Calculated properties

Task: estimate the DFT (r2SCAN) result for an O atom (bonded to 2 In and 1 Ga; 3.02 Å from the defect) at an O vacancy (charge 0; the missing O was bonded to 2 In and 2 Zn; nearest metals In at 1.9 Å, In at 1.9 Å, Zn at 2.2 Å, Zn at 2.3 Å and Ga at 3.4 Å) in amorphous InGaZnO4 (cooled at 3 K/ps) (remark: not checked against measurements; a learned potential made the glass; with the core hole its sign may differ).
Answer: initial-state O 1s binding-energy shift (relative to its element's mean in the defect-free film) 0.10 eV and initial-state O 1s binding-energy shift (relative to the same atom without the defect) 0.04 eV

Q: What does DFT (r2SCAN) give for an O atom (bonded to 1 In, 1 Ga and 1 Zn; 3.58 Å from the defect) (the lower in shift of 2 such) at an O vacancy (charge +2; the missing O was bonded to 2 Ga and 1 Zn; nearest metals Zn at 2.0 Å, Ga at 2.3 Å, Ga at 2.6 Å, In at 3.0 Å and Ga at 3.7 Å) in amorphous In-Ga-Zn oxide (In:Ga:Zn = 1:4:1) (remark: not checked against measurements; a learned potential made the glass; includes a lasting rearrangement of the glass; without the cell's charged background, about 0.2 eV higher per unit of positive charge; with the core hole its sign may differ)?
A: The initial-state O 1s binding-energy shift (relative to its element's mean in the defect-free film) is -0.36 eV and the initial-state O 1s binding-energy shift (relative to the same atom without the defect) is -0.04 eV.

Q: What does DFT (r2SCAN) give for an O atom (bonded to 4 Zn; 3.26 Å from the defect) at an O vacancy (charge +2; the missing O was bonded to 1 In and 3 Zn; nearest metals Zn at 2.3 Å, In at 2.4 Å, Zn at 2.8 Å, Zn at 2.9 Å and Zn at 3.0 Å) in amorphous indium zinc oxide with an atomic In:Zn ratio of 1:2 (remark: not checked against measurements; a learned potential made the glass; without the cell's charged background, about 0.2 eV higher per unit of positive charge; with the core hole its sign may differ)?
A: The initial-state O 1s binding-energy shift (relative to its element's mean in the defect-free film) is 0.40 eV and the initial-state O 1s binding-energy shift (relative to the same atom without the defect) is 0.35 eV.

Task: estimate the DFT (r2SCAN) result for an O atom (bonded to 2 In and 2 Zn; 2.60 Å from the defect) at interstitial H (charge -1; as H on metal; nearest metals In at 1.8 Å, In at 1.9 Å, Zn at 2.9 Å, Zn at 3.0 Å and Zn at 3.2 Å) in amorphous In-Zn oxide (In:Zn = 1:1) (remark: not checked against measurements; a learned potential made the glass; usually not the lowest form at this charge; without the cell's charged background, about 0.2 eV higher per unit of positive charge; with the core hole its sign may differ).
Answer: initial-state O 1s binding-energy shift (relative to its element's mean in the defect-free film) -0.49 eV and initial-state O 1s binding-energy shift (relative to the same atom without the defect) -0.28 eV

Q: What does DFT (r2SCAN) give for an O atom (bonded to 3 In and 1 Ga; 2.82 Å from the defect) at an O vacancy (charge +2; the missing O was bonded to 4 In; nearest metals In at 2.3 Å, In at 2.4 Å, In at 2.6 Å, In at 2.7 Å and Ga at 3.3 Å) in amorphous In-Ga-Zn oxide (In:Ga:Zn = 3:2:1) (remark: not checked against measurements; a learned potential made the glass; the structure isn't a minimum in HSE06; without the cell's charged background, about 0.2 eV higher per unit of positive charge; with the core hole its sign may differ)?
A: The initial-state O 1s binding-energy shift (relative to its element's mean in the defect-free film) is 0.53 eV and the initial-state O 1s binding-energy shift (relative to the same atom without the defect) is 0.25 eV.

Q: What does DFT (r2SCAN) give for an O atom (bonded to 2 Ga and 1 Zn; 2.69 Å from the defect) at an O vacancy holding one H (charge +1; as H on metal; the missing O was bonded to 2 Ga and 1 Zn; nearest metals Ga at 1.6 Å, Zn at 2.3 Å, Ga at 2.8 Å, Ga at 2.8 Å and Ga at 3.2 Å) in amorphous gallium zinc oxide with an atomic Ga:Zn ratio of 5:1 (remark: not checked against measurements; a learned potential made the glass; without the cell's charged background, about 0.2 eV higher per unit of positive charge; with the core hole its sign may differ)?
A: The initial-state O 1s binding-energy shift (relative to its element's mean in the defect-free film) is -0.05 eV and the initial-state O 1s binding-energy shift (relative to the same atom without the defect) is 0.17 eV.

Q: What does DFT (r2SCAN) give for an O atom (bonded to 3 Ga; 3.27 Å from the defect) at an O vacancy (charge +2; the missing O was bonded to 2 In, 1 Ga and 1 Zn; nearest metals Ga at 2.1 Å, In at 2.3 Å, Zn at 2.6 Å, In at 3.1 Å and Zn at 3.3 Å) in amorphous InGaZnO_x (In/Ga/Zn molar ratio 1/2/1) (remark: not checked against measurements; a learned potential made the glass; without the cell's charged background, about 0.2 eV higher per unit of positive charge; with the core hole its sign may differ)?
A: The initial-state O 1s binding-energy shift (relative to its element's mean in the defect-free film) is 0.22 eV and the initial-state O 1s binding-energy shift (relative to the same atom without the defect) is -0.14 eV.

Task: estimate the DFT (r2SCAN) result for an O atom (of a hydroxyl; neighbours In at 2.24 Å (which has 5 O), In at 2.33 Å (6 O), In at 2.34 Å (6 O); H at 0.971 Å; 0.97 Å from the defect) at interstitial H (charge -1; as a hydroxyl; nearest metals In at 2.5 Å, In at 2.6 Å, In at 2.6 Å, In at 2.7 Å and In at 3.0 Å) in amorphous form of In2O3 (remark: not checked against measurements; a learned potential made the glass; it may ionize in a larger cell; metals trap two of the electrons, and in HSE06 such forms are almost never as stable as charge +1; includes a lasting rearrangement of the glass; without the cell's charged background, about 0.2 eV higher per unit of positive charge; with the core hole its sign may differ).
Answer: initial-state O 1s binding-energy shift (relative to its element's mean in the defect-free film) 1.03 eV and initial-state O 1s binding-energy shift (relative to the same atom without the defect) 1.46 eV

Task: estimate the DFT (r2SCAN) result for an O atom (neighbours Ga at 1.86 Å (which has 4 O), Zn at 1.99 Å (4 O), Zn at 2.02 Å (3 O), Zn at 2.03 Å (5 O); 2.54 Å from the defect) at an O vacancy holding one H (charge +1; as H on metal; the missing O was bonded to 1 In, 1 Ga and 2 Zn; nearest metals Zn at 1.9 Å, Zn at 2.0 Å, Ga at 2.4 Å, In at 2.4 Å and Zn at 2.9 Å) in amorphous InGaZnO_x (In/Ga/Zn molar ratio 1/3/6) (remark: not checked against measurements; a learned potential made the glass; without the cell's charged background, about 0.2 eV higher per unit of positive charge; with the core hole its sign may differ).
Answer: initial-state O 1s binding-energy shift (relative to its element's mean in the defect-free film) 0.71 eV and initial-state O 1s binding-energy shift (relative to the same atom without the defect) 0.82 eV

Q: What does DFT (r2SCAN) give for an O atom (bonded to 2 In and 2 Zn; 3.04 Å from the defect) at an O vacancy (charge 0; the missing O was bonded to 4 Zn; nearest metals Zn at 1.6 Å, Zn at 1.7 Å, Zn at 1.8 Å, Zn at 2.0 Å and Zn at 3.4 Å) in amorphous indium zinc oxide with an atomic In:Zn ratio of 1:5 (remark: not checked against measurements; a learned potential made the glass; with the core hole its sign may differ)?
A: The initial-state O 1s binding-energy shift (relative to its element's mean in the defect-free film) is 0.23 eV and the initial-state O 1s binding-energy shift (relative to the same atom without the defect) is 0.09 eV.

Task: estimate the DFT (r2SCAN) result for an O atom (bonded to 2 Ga and 1 Zn; 2.85 Å from the defect) at interstitial H (charge -1; as H on metal; nearest metals Ga at 1.5 Å, Zn at 2.2 Å, Ga at 2.7 Å, Ga at 3.2 Å and Zn at 3.7 Å) in amorphous gallium zinc oxide with an atomic Ga:Zn ratio of 2:1 (remark: not checked against measurements; a learned potential made the glass; usually not the lowest form at this charge; without the cell's charged background, about 0.2 eV higher per unit of positive charge; with the core hole its sign may differ).
Answer: initial-state O 1s binding-energy shift (relative to its element's mean in the defect-free film) -0.51 eV and initial-state O 1s binding-energy shift (relative to the same atom without the defect) -0.17 eV

Q: What does DFT (r2SCAN) give for an O atom (neighbours Ga at 1.95 Å (which has 5 O), In at 2.11 Å (5 O), Ga at 2.17 Å (4 O), In at 2.26 Å (6 O); 2.43 Å from the defect) at an O vacancy with one H 2.8 Å away (charge -1; as H on metal; the missing O was bonded to 2 In and 2 Ga; the metals nearest to the vacant site are In at 1.8 Å, Ga at 1.9 Å, In at 2.2 Å, Ga at 2.5 Å and Ga at 3.6 Å) in amorphous indium gallium oxide with an atomic In:Ga ratio of 2:1 (remark: not checked against measurements; a learned potential made the glass; metals trap two of the electrons, and in HSE06 such forms are almost never as stable as charge +1; includes a lasting rearrangement of the glass; without the cell's charged background, about 0.2 eV higher per unit of positive charge; with the core hole its sign may differ)?
A: The initial-state O 1s binding-energy shift (relative to its element's mean in the defect-free film) is -0.01 eV and the initial-state O 1s binding-energy shift (relative to the same atom without the defect) is 0.46 eV.

Task: estimate the DFT (r2SCAN) result for an O atom (bonded to 2 In and 1 Ga; 3.33 Å from the defect) at an O vacancy holding two H (charge +2; as one H on metal and a hydroxyl; the missing O was bonded to 3 In and 1 Ga; nearest metals In at 2.0 Å, In at 2.2 Å, Ga at 2.4 Å, In at 2.8 Å and In at 3.8 Å) in amorphous indium gallium oxide with an atomic In:Ga ratio of 1:1 (remark: not checked against measurements; a learned potential made the glass; without the cell's charged background, about 0.2 eV higher per unit of positive charge; with the core hole its sign may differ).
Answer: initial-state O 1s binding-energy shift (relative to its element's mean in the defect-free film) 0.06 eV and initial-state O 1s binding-energy shift (relative to the same atom without the defect) -0.04 eV

Task: estimate the DFT (r2SCAN) result for an O atom (bonded to 1 Ga and 2 Zn; to 1 Ga and 3 Zn without the defect; 3.24 Å from the defect) at interstitial H (charge -1; as a hydroxyl; nearest metals Ga at 2.5 Å, Zn at 2.6 Å, Zn at 2.7 Å, Zn at 2.8 Å and Ga at 2.8 Å) in amorphous gallium zinc oxide with an atomic Ga:Zn ratio of 1:2 (remark: not checked against measurements; a learned potential made the glass; metals trap two of the electrons, and in HSE06 such forms are almost never as stable as charge +1; without the cell's charged background, about 0.2 eV higher per unit of positive charge; with the core hole its sign may differ).
Answer: initial-state O 1s binding-energy shift (relative to its element's mean in the defect-free film) -0.62 eV and initial-state O 1s binding-energy shift (relative to the same atom without the defect) -0.62 eV

Q: What does DFT (r2SCAN) give for an O atom (bonded to 2 In and 1 Ga; 3.17 Å from the defect) at interstitial H (charge -1; as a hydroxyl; nearest metals Ga at 2.5 Å, Ga at 2.5 Å, In at 2.6 Å, In at 2.7 Å and In at 2.8 Å) in amorphous InGaZnO_x (In/Ga/Zn molar ratio 4/1/1) (remark: not checked against measurements; a learned potential made the glass; the structure isn't a minimum in HSE06; metals trap two of the electrons, and in HSE06 such forms are almost never as stable as charge +1; without the cell's charged background, about 0.2 eV higher per unit of positive charge; with the core hole its sign may differ)?
A: The initial-state O 1s binding-energy shift (relative to its element's mean in the defect-free film) is 0.20 eV and the initial-state O 1s binding-energy shift (relative to the same atom without the defect) is 0.37 eV.

Q: What does DFT (r2SCAN) give for an O atom (bonded to 2 In, 1 Ga and 1 Zn; 2.71 Å from the defect) at an O vacancy holding one H (charge -1; as H on metal; the missing O was bonded to 2 In and 2 Zn; nearest metals Zn at 1.8 Å, Zn at 1.9 Å, In at 2.4 Å, In at 3.1 Å and Zn at 3.5 Å) in amorphous InGaZnO_x (In/Ga/Zn molar ratio 2/1/3) (remark: not checked against measurements; a learned potential made the glass; the structure isn't a minimum in HSE06; it may ionize in a larger cell; metals trap two of the electrons, and in HSE06 such forms are almost never as stable as charge +1; without the cell's charged background, about 0.2 eV higher per unit of positive charge; with the core hole its sign may differ)?
A: The initial-state O 1s binding-energy shift (relative to its element's mean in the defect-free film) is 0.27 eV and the initial-state O 1s binding-energy shift (relative to the same atom without the defect) is 0.28 eV.

Task: estimate the DFT (r2SCAN) result for an O atom (neighbours Ga at 1.85 Å (which has 4 O), Ga at 1.85 Å (4 O), Zn at 2.21 Å (4 O), Zn at 2.36 Å (5 O)) in amorphous Ga-Zn oxide (Ga:Zn = 1:1) (defect-free, quenched sample 4) (remark: not checked against measurements; a learned potential made the glass).
Answer: initial-state O 1s binding-energy shift (relative to its element's mean in the defect-free film) 0.10 eV

Q: What does DFT (r2SCAN) give for an O atom (bonded to 3 Ga; 2.81 Å from the defect) at interstitial H (charge -1; as H on metal; nearest metals Ga at 1.5 Å, In at 2.3 Å, Ga at 2.3 Å, Ga at 3.5 Å and Ga at 3.5 Å) in amorphous indium gallium oxide with an atomic In:Ga ratio of 1:5 (remark: not checked against measurements; a learned potential made the glass; usually not the lowest form at this charge; includes a lasting rearrangement of the glass; without the cell's charged background, about 0.2 eV higher per unit of positive charge; with the core hole its sign may differ)?
A: The initial-state O 1s binding-energy shift (relative to its element's mean in the defect-free film) is 0.28 eV and the initial-state O 1s binding-energy shift (relative to the same atom without the defect) is -0.06 eV.

Q: What does DFT (r2SCAN) give for an O atom (bonded to 2 In and 1 Ga; 2.96 Å from the defect) at an O vacancy holding two H (charge 0; as two H on metals; the missing O was bonded to 2 In and 1 Ga; nearest metals In at 1.8 Å, In at 2.1 Å, Ga at 2.9 Å, In at 3.2 Å and In at 3.5 Å) in amorphous InGaZnO_x (In/Ga/Zn molar ratio 10/1/1) (remark: not checked against measurements; a learned potential made the glass; with the core hole its sign may differ)?
A: The initial-state O 1s binding-energy shift (relative to its element's mean in the defect-free film) is -0.07 eV and the initial-state O 1s binding-energy shift (relative to the same atom without the defect) is -0.12 eV.

Q: What does DFT (r2SCAN) give for an O atom (bonded to 1 In and 2 Ga; 3.72 Å from the defect) at interstitial H (charge -1; as a hydroxyl; nearest metals Ga at 2.5 Å, In at 2.7 Å, Ga at 2.8 Å, Ga at 3.0 Å and In at 3.1 Å) in amorphous indium gallium oxide with an atomic In:Ga ratio of 1:2 (remark: not checked against measurements; a learned potential made the glass; metals trap two of the electrons, and in HSE06 such forms are almost never as stable as charge +1; without the cell's charged background, about 0.2 eV higher per unit of positive charge; with the core hole its sign may differ)?
A: The initial-state O 1s binding-energy shift (relative to its element's mean in the defect-free film) is -0.08 eV and the initial-state O 1s binding-energy shift (relative to the same atom without the defect) is -0.03 eV.

Task: estimate the DFT (r2SCAN) result for an O atom (bonded to 1 In, 1 Ga and 1 Zn; 2.65 Å from the defect) at an O vacancy with one H 2.3 Å away (charge -1; as H on metal; the missing O was bonded to 2 In and 1 Zn; the metals nearest to the vacant site are In at 1.6 Å, In at 1.8 Å, Zn at 2.3 Å, Zn at 2.8 Å and Zn at 3.3 Å) in amorphous InGaZnO_x (In/Ga/Zn molar ratio 2/1/2) (remark: not checked against measurements; a learned potential made the glass; metals trap two of the electrons, and in HSE06 such forms are almost never as stable as charge +1; without the cell's charged background, about 0.2 eV higher per unit of positive charge; with the core hole its sign may differ).
Answer: initial-state O 1s binding-energy shift (relative to its element's mean in the defect-free film) -0.66 eV and initial-state O 1s binding-energy shift (relative to the same atom without the defect) -0.23 eV

Q: What does DFT (r2SCAN) give for an O atom (bonded to 1 In and 3 Zn; 2.95 Å from the defect) at an O vacancy holding one H (charge -1; as H on metal; the missing O was bonded to 1 In and 3 Zn; nearest metals Zn at 1.7 Å, Zn at 1.9 Å, Zn at 2.0 Å, In at 2.4 Å and Zn at 3.6 Å) in amorphous InGaZnO_x (In/Ga/Zn molar ratio 1/1/4) (remark: not checked against measurements; a learned potential made the glass; it may ionize in a larger cell; metals trap two of the electrons, and in HSE06 such forms are almost never as stable as charge +1; includes a lasting rearrangement of the glass; without the cell's charged background, about 0.2 eV higher per unit of positive charge; with the core hole its sign may differ)?
A: The initial-state O 1s binding-energy shift (relative to its element's mean in the defect-free film) is 0.02 eV and the initial-state O 1s binding-energy shift (relative to the same atom without the defect) is -0.15 eV.

Task: estimate the DFT (r2SCAN) result for an O atom (neighbours Zn at 1.99 Å (which has 3 O), Zn at 2.06 Å (4 O), In at 2.12 Å (5 O), In at 2.19 Å (6 O); 2.0 Å from the defect) at an O vacancy (charge 0; the missing O was bonded to 3 In and 1 Zn; nearest metals In at 1.8 Å, In at 2.0 Å, Zn at 2.5 Å, In at 2.7 Å and In at 3.5 Å) in amorphous indium zinc oxide with an atomic In:Zn ratio of 1:3 (remark: not checked against measurements; a learned potential made the glass; it may ionize in a larger cell; with the core hole its sign may differ).
Answer: initial-state O 1s binding-energy shift (relative to its element's mean in the defect-free film) 0.28 eV and initial-state O 1s binding-energy shift (relative to the same atom without the defect) 0.53 eV

Task: estimate the DFT (r2SCAN) result for an O atom (bonded to 4 In; 2.04 Å from the defect) at an O vacancy (charge +2; the missing O was bonded to 3 In; nearest metals In at 1.9 Å, In at 2.2 Å, In at 2.5 Å, In at 3.0 Å and In at 3.2 Å) in amorphous indium zinc oxide with an atomic In:Zn ratio of 2:1 (remark: not checked against measurements; a learned potential made the glass; without the cell's charged background, about 0.2 eV higher per unit of positive charge; with the core hole its sign may differ).
Answer: initial-state O 1s binding-energy shift (relative to its element's mean in the defect-free film) 0.16 eV and initial-state O 1s binding-energy shift (relative to the same atom without the defect) -0.25 eV

Q: What does DFT (r2SCAN) give for an O atom (bonded to 3 In and 1 Zn; 2.74 Å from the defect) at an O vacancy holding one H (charge -1; as H on metal; the missing O was bonded to 1 In, 1 Ga and 1 Zn; nearest metals Zn at 1.5 Å, In at 2.1 Å, Ga at 2.5 Å, Zn at 3.3 Å and Zn at 3.4 Å) in amorphous InGaZnO_x (In/Ga/Zn molar ratio 5/1/3) (remark: not checked against measurements; a learned potential made the glass; it may ionize in a larger cell; metals trap two of the electrons, and in HSE06 such forms are almost never as stable as charge +1; without the cell's charged background, about 0.2 eV higher per unit of positive charge; with the core hole its sign may differ)?
A: The initial-state O 1s binding-energy shift (relative to its element's mean in the defect-free film) is 0.05 eV and the initial-state O 1s binding-energy shift (relative to the same atom without the defect) is 0.03 eV.

Task: estimate the DFT (r2SCAN) result for an O atom (bonded to 2 Ga and 1 Zn; 2.44 Å from the defect) at an O vacancy (charge 0; the missing O was bonded to 3 Ga; nearest metals Ga at 1.6 Å, Ga at 2.5 Å, Zn at 2.6 Å, Ga at 2.6 Å and Ga at 3.3 Å) in amorphous InGaZnO_x (In/Ga/Zn molar ratio 1/3/2) (remark: not checked against measurements; a learned potential made the glass; with the core hole its sign may differ).
Answer: initial-state O 1s binding-energy shift (relative to its element's mean in the defect-free film) 0.00 eV and initial-state O 1s binding-energy shift (relative to the same atom without the defect) -0.13 eV

Q: What does DFT (r2SCAN) give for an O atom (bonded to 3 In and 1 Zn; 3.84 Å from the defect) at interstitial H (charge +1; as a hydroxyl; nearest metals Zn at 2.5 Å, In at 2.5 Å, In at 2.8 Å, In at 2.9 Å and Ga at 2.9 Å) in amorphous InGaZnO_x (In/Ga/Zn molar ratio 3/1/2) (remark: not checked against measurements; a learned potential made the glass; without the cell's charged background, about 0.2 eV higher per unit of positive charge; with the core hole its sign may differ)?
A: The initial-state O 1s binding-energy shift (relative to its element's mean in the defect-free film) is 0.04 eV and the initial-state O 1s binding-energy shift (relative to the same atom without the defect) is 0.15 eV.

Q: What does DFT (r2SCAN) give for an O atom (bonded to 3 Zn; 3.91 Å from the defect) at an O vacancy holding one H (charge +1; as H on metal; the missing O was bonded to 1 Ga and 2 Zn; nearest metals Ga at 1.8 Å, Zn at 1.9 Å, Zn at 2.4 Å, Zn at 3.3 Å and Zn at 3.6 Å) in amorphous gallium zinc oxide with an atomic Ga:Zn ratio of 1:5 (remark: not checked against measurements; a learned potential made the glass; without the cell's charged background, about 0.2 eV higher per unit of positive charge; with the core hole its sign may differ)?
A: The initial-state O 1s binding-energy shift (relative to its element's mean in the defect-free film) is -0.48 eV and the initial-state O 1s binding-energy shift (relative to the same atom without the defect) is 0.03 eV.

Task: estimate the DFT (r2SCAN) result for an O atom (bonded to 3 In; 3.31 Å from the defect) at interstitial H (charge -1; as a hydroxyl; nearest metals In at 2.5 Å, In at 2.5 Å, In at 2.6 Å, In at 2.8 Å and In at 3.2 Å) in amorphous In-Ga oxide (In:Ga = 3:1) (remark: not checked against measurements; a learned potential made the glass; metals trap two of the electrons, and in HSE06 such forms are almost never as stable as charge +1; includes a lasting rearrangement of the glass; without the cell's charged background, about 0.2 eV higher per unit of positive charge; with the core hole its sign may differ).
Answer: initial-state O 1s binding-energy shift (relative to its element's mean in the defect-free film) -0.10 eV and initial-state O 1s binding-energy shift (relative to the same atom without the defect) -0.12 eV

Q: What does DFT (r2SCAN) give for an O atom (bonded to 4 In; 3.04 Å from the defect) at an O vacancy (charge +2; the missing O was bonded to 3 In; nearest metals In at 1.9 Å, In at 2.1 Å, In at 3.0 Å, In at 3.6 Å and In at 3.7 Å) in amorphous indium zinc oxide with an atomic In:Zn ratio of 5:1 (remark: not checked against measurements; a learned potential made the glass; includes a lasting rearrangement of the glass; without the cell's charged background, about 0.2 eV higher per unit of positive charge; with the core hole its sign may differ)?
A: The initial-state O 1s binding-energy shift (relative to its element's mean in the defect-free film) is 0.12 eV and the initial-state O 1s binding-energy shift (relative to the same atom without the defect) is -0.08 eV.